First-principles data

Sr₄N₂BrI (R3̄m, rhombohedral) by HISS => computed lowest direct bandgap 3.325 eV
Nb₂CN (P3m1, trigonal) by PBEsol => lowest zone-centre optic mode frequency (negative when imaginary) 112.6 cm⁻¹
Li₂BaCaSb₂ (P3̄m1, trigonal) by PBE0 => lowest zone-centre optic mode frequency (negative when imaginary) 71.74 cm⁻¹
WMo₃Se₄Te₄ (P3m1, trigonal) by HSE06 (remark: doubtful: it includes the strain energy of another functional's geometry) => enthalpy of formation -0.47 eV atom⁻¹